## MgCdSeTe (R3m, #160)
OFR2 results
remark: doubtful: it includes the strain energy of another functional's geometry
enthalpy of formation: -0.83 eV atom⁻¹